[r2SCAN+rVV10] Rb12Th6Se19 in P1: atomic volume = 34.3 A^3/atom
[r2SCAN] Mn3Al2Si4 in Cmcm: atomic volume = 12.9 A^3/atom